First-principles data

4H-SiC [P6_3mc], pair made of a vacancy on the Si sublattice and substitutional Mg on the Si site, in its lowest form at each charge
functional: HSE06
remark: the spin is unsure; not checked against measurements
ΔEf (q = +1, EF = E_VBM) at a hydrostatic volume change ΔV/V0 = -1.5%: 190 meV
ΔEf (q = +1, EF = E_VBM) at a hydrostatic volume change ΔV/V0 = +1.5%: -209 meV
formation enthalpy change of the defect in charge state +1 with -2% equibiaxial strain in the (001) plane, Fermi energy at the valence-band edge: 253 meV
formation enthalpy change of the defect in charge state +1 with +2% equibiaxial strain in the (001) plane, Fermi energy at the valence-band edge: -391 meV
change in defect formation energy at -1% strain under uniaxial stress along [100] for charge state +1, most favorable orientation, Fermi level at the VBM: 19 meV
change in defect formation energy at +1% strain under uniaxial stress along [100] for charge state +1, most favorable orientation, Fermi level at the VBM: -115 meV

θ-Al2O3 [C2/m], pair made of substitutional N on the O site and substitutional N on the O site, in its lowest form at each charge
functional: HSE06
remark: the pair may not be bound; not checked against measurements
ΔEf (q = -2, EF = E_VBM) at a hydrostatic volume change ΔV/V0 = -1.5%: 150 meV
ΔEf (q = -2, EF = E_VBM) at a hydrostatic volume change ΔV/V0 = +1.5%: -148 meV
formation enthalpy change of the defect in charge state -2 with -2% equibiaxial strain in the (001) plane, Fermi energy at the valence-band edge: 347 meV
formation enthalpy change of the defect in charge state -2 with +2% equibiaxial strain in the (001) plane, Fermi energy at the valence-band edge: -322 meV
change in defect formation energy at -1% strain under uniaxial stress along [100], charge state -2, Fermi level at the VBM: 53 meV
change in defect formation energy at +1% strain under uniaxial stress along [100], charge state -2, Fermi level at the VBM: -52 meV

ferroelectric orthorhombic HfO2, pair made of a vacancy on the O sublattice and substitutional Sr on the Hf site, in its lowest form at each charge
functional: HSE06
remark: the supercell may bias an open shell's anisotropy; not checked against measurements
ΔEf (q = -1, EF = E_VBM) at a hydrostatic volume change ΔV/V0 = -1.5%: 196 meV
ΔEf (q = -1, EF = E_VBM) at a hydrostatic volume change ΔV/V0 = +1.5%: -194 meV
formation enthalpy change of the defect in charge state -1 with -2% equibiaxial strain in the (001) plane, Fermi energy at the valence-band edge: 238 meV
formation enthalpy change of the defect in charge state -1 with +2% equibiaxial strain in the (001) plane, Fermi energy at the valence-band edge: -299 meV
change in defect formation energy at -1% strain under uniaxial stress along [100], charge state -1, Fermi level at the VBM: 32 meV
change in defect formation energy at +1% strain under uniaxial stress along [100], charge state -1, Fermi level at the VBM: -35 meV

baddeleyite (ZrO2), pair made of substitutional N on the O site and substitutional Mg on the Zr site, in its lowest form at each charge
functional: HSE06
remark: the supercell may bias an open shell's anisotropy; not checked against measurements
ΔEf (q = 0) at a hydrostatic volume change ΔV/V0 = -1.5%: 17 meV
ΔEf (q = 0) at a hydrostatic volume change ΔV/V0 = +1.5%: 4 meV
change in defect formation energy at -2% biaxial strain in the (001) plane for charge state 0: -29 meV
change in defect formation energy at +2% biaxial strain in the (001) plane for charge state 0: -40 meV
ΔE^f (q = 0, σ ∥ [100], ε = -1%): 37 meV
ΔE^f (q = 0, σ ∥ [100], ε = +1%): -33 meV

Si2N2O [Cmc2_1], pair made of an O antisite on the N site and substitutional B on the Si site, in its lowest form at each charge
functional: HSE06
remark: the supercell may bias an open shell's anisotropy; not checked against measurements
ΔEf (q = +1, EF = E_VBM) at a hydrostatic volume change ΔV/V0 = -1.5%: -109 meV
ΔEf (q = +1, EF = E_VBM) at a hydrostatic volume change ΔV/V0 = +1.5%: 96 meV
formation enthalpy change of the defect in charge state +1 with -2% equibiaxial strain in the (001) plane, Fermi energy at the valence-band edge: -264 meV
formation enthalpy change of the defect in charge state +1 with +2% equibiaxial strain in the (001) plane, Fermi energy at the valence-band edge: 132 meV
change in defect formation energy at -1% strain under uniaxial stress along [100], charge state +1, Fermi level at the VBM: -66 meV

wurtzite AlN, pair made of substitutional Ca on the Al site and substitutional Ca on the Al site, in its lowest form at each charge
functional: HSE06
remark: not checked against measurements
ΔEf (q = 0) at a hydrostatic volume change ΔV/V0 = -1.5%: 479 meV
ΔEf (q = 0) at a hydrostatic volume change ΔV/V0 = +1.5%: -472 meV
change in defect formation energy at -2% biaxial strain in the (001) plane for charge state 0: 1127 meV
change in defect formation energy at +2% biaxial strain in the (001) plane for charge state 0: -1182 meV
change in defect formation energy at -1% strain under uniaxial stress along [100] for charge state 0, most favorable orientation: 187 meV
change in defect formation energy at +1% strain under uniaxial stress along [100] for charge state 0, most favorable orientation: -222 meV

diamond cubic Si [Fd-3m], As on Si's site next to Te on Si's site, in its lowest form at each charge
functional: HSE06
ΔEf (q = +1, EF = E_VBM) at a hydrostatic volume change ΔV/V0 = -1.5%: 139 meV
ΔEf (q = +1, EF = E_VBM) at a hydrostatic volume change ΔV/V0 = +1.5%: -138 meV
formation energy relative to the unstrained crystal at -2% biaxial strain in the (001) plane, most stable orientation, defect charge +1, Fermi energy at the valence band edge: 304 meV
formation energy relative to the unstrained crystal at +2% biaxial strain in the (001) plane, most stable orientation, defect charge +1, Fermi energy at the valence band edge: -85 meV
change in defect formation energy at -1% strain under uniaxial stress along [110] for charge state +1, most favorable orientation, Fermi level at the VBM: 99 meV
change in defect formation energy at +1% strain under uniaxial stress along [110] for charge state +1, most favorable orientation, Fermi level at the VBM: -45 meV

HfZrO4 [Pc], pair made of substitutional Ta on the Hf site and substitutional La on the Hf site, an ordered alloy, in its lowest form at each charge
functional: HSE06
remark: the spin is unsure; not checked against measurements
ΔEf (q = -2, EF = E_VBM) at a hydrostatic volume change ΔV/V0 = -1.5%: 279 meV
ΔEf (q = -2, EF = E_VBM) at a hydrostatic volume change ΔV/V0 = +1.5%: -275 meV
formation enthalpy change of the defect in charge state -2 with -2% equibiaxial strain in the (001) plane, Fermi energy at the valence-band edge: 270 meV
formation enthalpy change of the defect in charge state -2 with +2% equibiaxial strain in the (001) plane, Fermi energy at the valence-band edge: -377 meV
change in defect formation energy at -1% strain under uniaxial stress along [100], charge state -2, Fermi level at the VBM: 21 meV
change in defect formation energy at +1% strain under uniaxial stress along [100], charge state -2, Fermi level at the VBM: -34 meV

monoclinic Ga2O3, pair made of a Ga self-interstitial and substitutional In on the Ga site, in its lowest form at each charge
functional: HSE06
remark: not checked against measurements
ΔEf (q = +3, EF = E_VBM) at a hydrostatic volume change ΔV/V0 = -1.5%: 326 meV
ΔEf (q = +3, EF = E_VBM) at a hydrostatic volume change ΔV/V0 = +1.5%: -329 meV
formation enthalpy change of the defect in charge state +3 with -2% equibiaxial strain in the (001) plane, Fermi energy at the valence-band edge: 316 meV
formation enthalpy change of the defect in charge state +3 with +2% equibiaxial strain in the (001) plane, Fermi energy at the valence-band edge: -197 meV
change in defect formation energy at -1% strain under uniaxial stress along [100], charge state +3, Fermi level at the VBM: 76 meV
change in defect formation energy at +1% strain under uniaxial stress along [100], charge state +3, Fermi level at the VBM: -82 meV

cubic diamond (C), pair made of a substitutional S impurity and a substitutional Al impurity, in its lowest form at each charge
functional: HSE06
ΔEf (q = -1, EF = E_VBM) at a hydrostatic volume change ΔV/V0 = -1.5%: 834 meV
ΔEf (q = -1, EF = E_VBM) at a hydrostatic volume change ΔV/V0 = +1.5%: -818 meV
formation energy relative to the unstrained crystal at -2% biaxial strain in the (001) plane, most stable orientation, defect charge -1, Fermi energy at the valence band edge: 1525 meV
formation energy relative to the unstrained crystal at +2% biaxial strain in the (001) plane, most stable orientation, defect charge -1, Fermi energy at the valence band edge: -2704 meV
change in defect formation energy at -1% strain under uniaxial stress along [110] for charge state -1, most favorable orientation, Fermi level at the VBM: 258 meV
change in defect formation energy at +1% strain under uniaxial stress along [110] for charge state -1, most favorable orientation, Fermi level at the VBM: -972 meV